Simulation summary

clean (0001) surface of cobalt, surface Co atom (bonded to 9 Co, and to 2 F of the adsorbate; 0.1 Å above the adsorbate-free surface's top heavy atom) beside the adsorbed product of the step WF5* → WF4* + F* (earlier: WF6 dissociates at its bond to F), areal coverage of 1.19 per square nanometer
functional: r²SCAN ΔSCF on r²SCAN+rVV10 geometries
remark: its lab check passed, but had no case like this; its calibration, in a metal, may not carry over; the product may have lower forms; about the mean of a spin-split line
Co 2p3/2 BE (vs. E_F, one-point calibration to experiment): 778.42 eV